Simulation summary

Crystal, Space group, Functional, Result
Hg3S2Se, "Imm2, No. 44", PET-MAD-S 1.6 (machine-learned potential), lowest zone-centre optic mode frequency (negative when imaginary) 22.36 cm-1
SrPt2, Fd-3m, hybrid DFT (HSE06), DOS near E_F (about ±0.2 eV) 0.498 states/eV per atom